Calculated properties

6H-SiC (P63mc, #186) by SevenNet-l3i5 (machine-learned potential) → energy relative to the R3m structure -0.75 meV/atom